DFT results

Calculations on P42/nmc tetragonal ZrO2 containing 12.5% gallium and 12.5% tantalum on the metal sites (unstressed, disorder represented by a single Zr24Ga4Ta4O64 quasirandom cell) with r²SCAN+rVV10 (remark: the tetragonal cell is distorted, and is tetragonal only on average) yield a theoretical density of 6.591 g cm⁻³ and an effective polar phonon frequency of 234 1/cm.

Calculations on the gas-phase silylation Ir(acac)(CO)2 + SiH2Cl2 → Ir(SiHCl2)(CO)2 + Hacac (Hacac: acetylacetone (enol), acac: acetylacetonate) with ωB97M-V//ωB97X-D3(BJ) (remark: not checked against measurements) yield a H(TS) − ΣH(isolated starting reactants) at 298 K for step 1 of 2 on the singlet path of 46.5 kJ mol⁻¹.

Calculations on pseudomorphic Re/Mo(100) (θ = 3 ML) with r²SCAN+rVV10 (remark: the slab's magnetism may be an artefact) yield a work function of 4.30 eV, a shortest bond from the contact layer to a substrate Mo atom of 2.67 angstrom, a net Bader charge per atom of the first layer of -0.36 e, a top-layer spin magnetic moment per atom (Hirshfeld, absolute value) of 0.01 μB and a top-layer d-band center, εd − EF of -1.13 eV.

Calculations on the reaction Rh(CH2CHCH)* → Rh* + CH2CHCH* on Si-terminated MnP-type RhSi(011) (axes b < a < c) with RPBE//rev-vdW-DF2 (remark: DFT didn't follow the whole path) yield an Ea from the adsorbed reactant of 0.31 eV.